First-principles data

| crystal | case | theory | E_th (thermochemical, 0 K) [eV] |
|---|---|---|---|
| gas-phase dissociative ionization e⁻ + tBuCl → tBu + Cl⁺ + 2 e⁻ | parent molecule: tert-butyl chloride | CCSD(T)//ωB97X-D3(BJ) | 16.51 |